Simulation summary

r²SCAN with HSE06 band edges predicts that a Li-on-Si antisite (Li_Si) in wurtz-stannite Li2CdSiS4 has a (3+/2+) defect level above the top of the valence band of 0.52 eV, a (3+/2+) defect level below the bottom of the conduction band of 3.35 eV, a (2+/+) defect level above the top of the valence band of 0.70 eV, a (2+/+) defect level below the bottom of the conduction band of 3.17 eV, a (+/-) defect level above the top of the valence band of 1.67 eV and a (+/-) defect level below the bottom of the conduction band of 2.19 eV.